Computed values

With LDA, we obtain for In2GaN3 (space group P-3m1) a calculated bandgap of 0.4 eV.